First-principles data

Calculations on Mg on Si's site next to P on Si's site in beta-Si3N4 (space group P63/m) (charge +1, spin 1, about C1 symmetry, nucleus: Si with 4 N at 1.72 to 1.74 Å, 1.74 Å from the atom with the most spin) with PBEsol on HSE06 geometries yield a net spin on the atom (in its Voronoi cell) of 0.003 electrons.